{"compound": "SmRhZn", "space_group": "Pnma", "method": "r2SCAN meta-GGA", "volume [Å³ per atom]": 19.3}
{"compound": "Bi2GeSe4", "space_group": "No. 160", "method": "the study of doping limits (r²SCAN+rVV10, against HSE06's band edges)", "n-type doping limit below the conduction-band bottom [eV]": 0.36, "p-type doping limit above the valence-band top [eV]": 0.34}